First-principles data

LDA predicts that AlCo2Ti in P4/mmm has a net magnetic moment μ of 0.00 μB/atom. In experiments on AlCo2Ti (L2_1, Fm-3m), the saturation moment per atom is 0.175 μB.